Computed values

According to RPBE, a Cl interstitial in LuSi (No. 63) (remark: not checked against measurements) has a formation energy relative to that of Cl's most stable site (extreme Si-rich limit, where a native defect costs no energy) of 0.88 eV.